{"formula": "EtSH adsorbed on Mo(110), with half a layer of O in threefold hollows (2×1)", "case": "coverage 0.89 per nm², intact", "xc": "r2SCAN+rVV10", "remark": "at best metastable, as a reacted form is lower in r2SCAN+rVV10", "min. d(S–Mo), adsorbate S to surface Mo [angstrom]": 2.45, "maximum adsorption-induced S–H bond length change [angstrom]": 0.016}